Calculated properties

Crystal	Space group	Method	Result
YMg2Bi2	P-3m1	r²SCAN+rVV10	mean Y Bader volume 19.5 Å3; mean Mg Bader volume 7.9 Å3; mean Bi Bader volume 53.8 Å3
Rb2BaMo2O8	R-3m	r²SCAN	mean Rb Bader volume 24.2 Å3; mean Ba Bader volume 25.1 Å3; mean Mo Bader volume 11.1 Å3; mean O Bader volume 17.6 Å3